- rhombohedral Ti2GaC (R3m, no. 160), N atom occupying a C lattice site, substitution level 1/7: hybrid DFT (HSE06) substitution energy -1.83 eV
- ZrRu2Si2 (I4/mmm), neutral Ru vacancy, 25-atom cell: hybrid DFT (HSE06) density of states within about 0.4 eV of the Fermi level 0.308 states/eV per atom
- monoclinic CuCrGeS4 (C2/m, no. 12): DFT (LDA) largest spin moment on one atom 2.941 μB
- Ba3SnCl2, slab model of the (010) surface, thickness ≈ 10 Å, indices referred to the ordered cell: DFT (PBEsol) lattice constant a 4.764 Å, lattice constant b 13.74 Å, mean distance to the nearest neighbour 3.244 Å, height between the outermost atoms 6.667 Å
- rhombohedral Sr2PtAl (R3m, no. 160): hybrid DFT (HSE06) (remark: doubtful: it includes the strain energy of another functional's geometry) formation energy -0.70 eV per atom
- monoclinic Sr4O3F2 (C2/m, no. 12), (010) slab, slab thickness = 7.2 Å: DFT (r2SCAN) ionization energy 3.59 eV
- ZrCuGa (F-43m), neutral Zr vacancy, 48-atom cell: DFT (r2SCAN) density of states within about 0.4 eV of the Fermi level 0.460 states/eV per atom
- tetragonal cadmium diarsenide (I4122, no. 98), Mo atom occupying a Cd lattice site, substitution level 1/16: DFT (PBEsol) (remark: doubtful: the moment doesn't fit the electron count, so bands are partly filled on this k-mesh) net spin moment of the cell 1.369 μB, largest spin moment on one atom 0.896 μB
- triclinic Cd2ZnHg3S5Te (P1, no. 1): PET-OMat-S (machine-learned potential) formation energy -0.38 eV per atom
- Ag2Al2SeS3 (C2): hybrid DFT (HSE06) shear modulus (Hill average) 21.63 GPa, Young's modulus (Hill average) 58.27 GPa, energy of mixing from AgAlS2 and AgAlSe2 in the I-42d structure 3.751 meV/atom, Poisson's ratio (Hill average) 0.347, longitudinal speed of sound in a polycrystal 4.704 km/s, transverse speed of sound in a polycrystal 2.276 km/s
- trigonal TiSiC2 (P3m1, no. 156): DFT (PBEsol) lowest optical phonon at the zone centre (negative if imaginary) 200.4 cm⁻¹
- orthorhombic Cu3Pt2Ag4 (Fmm2, no. 42): BEEF-vdW theoretical band gap 0.00 eV
- tetragonal CaRhSi (P4/nmm, no. 129): DFT (PBEsol) volume 19.1 Å³ per atom
- CsLiSeO4 (F-43m), (110) surface, 11.5 Å film: DFT (PBEsol) surface energy 0.21 J/m²
- orthorhombic Ca2Zn4Ga3Al (C222, no. 21), Ge atom occupying a Ga lattice site (5-fold site), substitution level 1/9: DFT (PBEsol) density of states within about 0.4 eV of the Fermi level 0.309 states/eV per atom
- monoclinic potassium nitrite (P21/c, no. 14), (010) slab, slab thickness = 14.3 Å: HSEsol ionization energy 6.21 eV
- rhombohedral ordered Mg1.5Zn1.5La (R3m, no. 160), Al atom occupying a Zn lattice site (site 1 of 3), substitution level 1/12: BEEF-vdW density of states within about 0.4 eV of the Fermi level 0.476 states/eV per atom
- Zr5Se4 (I4/m), (110) surface, 7.3 Å film: DFT (r2SCAN) (remark: doubtful) density of states within about 0.2 eV of the Fermi level 0.411 states/eV per atom
- orthorhombic IrNi5 (Amm2, no. 38): DFT (r2SCAN) lattice constant a 4.106 Å, lattice constant b 2.554 Å, lattice constant c 12.98 Å, density 11.85 g/cm³, mean distance to the nearest neighbour 2.468 Å, shortest distance between two atoms 2.436 Å
- orthorhombic Cu2SnTe3 (Imm2, no. 44), (010) slab, slab thickness = 6.4 Å: WC surface energy 0.41 J/m²
- tetragonal CaNiRuGe2 (I-4m2, no. 119), Mo atom occupying a Ru lattice site, substitution level 1/5: optB88-vdW density of states within about 0.4 eV of the Fermi level 0.458 states/eV per atom
- A15 Ti3Au, Ni atom occupying a Ti lattice site, substitution level 1/24: MACE-MPA-0 (machine-learned potential) substitution energy 0.26 eV
- monoclinic Cd3Zn2Se2Te3 (Cm, no. 8), Hg atom occupying a Cd lattice site (next to 4 Se), substitution level 1/9: DFT (r2SCAN) lattice constant a 7.606 Å, lattice constant b 4.391 Å, lattice constant c 18.13 Å, mean distance from the doped site to its 4 nearest neighbours 2.689 Å, change in volume per atom 0.167 %
- 4H-NbSe2 (P-6m2), Ag substituting for Nb (site 3 of 3), 1 in 12: rVV10 density of states within about 0.4 eV of the Fermi level 0.757 states/eV per atom
- hexagonal LaPt2Ni3 (P6/mmm, no. 191): r2SCAN+rVV10 magnetic moment 0.31 μB per atom
- rhombohedral BaSr2Cu (R-3m, no. 166), (11-20) slab, slab thickness = 8.7 Å: DFT (r2SCAN) surface energy 0.47 J/m²
- AcFI2, sheet: hybrid DFT (HSE06) ionization energy 7.38 eV
- monoclinic Bi4Te4SeS (P2/m, no. 10): vdW-DF3-opt2 volume 32.0 Å³ per atom
- orthorhombic Sr3Sn2O7 (Cmcm, no. 63), Bi atom occupying a Sr lattice site (5-fold site), substitution level 1/6: hybrid DFT (HSE06) (remark: doubtful: it includes the strain energy of another functional's geometry) substitution energy 6.56 eV
- tetragonal BaAl2Si2 (I4/mmm, no. 139), (101) slab, slab thickness = 4.0 Å: DFT (LDA) density of states within about 0.2 eV of the Fermi level 0.473 states/eV per atom
- tetragonal ErPdAsP (P4/nmm, no. 129), (100) slab, slab thickness = 5.8 Å: DFT (PBEsol) mean distance to the nearest neighbour 2.570 Å, distance between the film's outermost nuclei 4.122 Å, shortest distance between two atoms 2.279 Å
- trigonal TiPt4S3Se7 (P3m1, no. 156), neutral Se antisite on the S site (site 3 of 3), 45-atom supercell: HSE06+D3(BJ) (remark: doubtful: the average over energy may be far from the value at the Fermi level itself, and can even change the other way) density of states within about 0.4 eV of the Fermi level 0.120 states/eV per atom